[GGA-PBEsol] RbLi7O4 [P-43m, cubic] (remark: doubtful: the cell and its end members may not have kept one structure): formation energy referenced to the Fm-3m phases of Li2O and Rb2O = 289.4 meV/atom